{"compound": "BaSrRhO3", "space_group": "C2/m, monoclinic", "method": "MACE-MPA-0 (machine-learned potential)", "volume [Å³ per atom]": 16.6}